Calculated properties

formula & case & theory & remark & ¹⁷O quadrupolar coupling constant C_Q [MHz] \\
\hline
amorphous mixed oxide of indium, gallium and zinc in the atomic proportions 2:1:3 & O atom (bonded to 1 In, 1 Ga and 2 Zn; 3.06 Å from the defect) at an O vacancy holding one H (charge -1; as H on metal; the missing O was bonded to 2 In and 2 Zn; nearest metals In at 1.4 Å, In at 2.3 Å, Zn at 2.4 Å, Zn at 3.1 Å and Zn at 3.1 Å) & HSE06 on r2SCAN geometries & such values missed their lab check; a learned potential made the glass; it may ionize in a larger cell; metals trap two of the electrons, and in HSE06 such forms are almost never as stable as charge +1 & 2.20 \\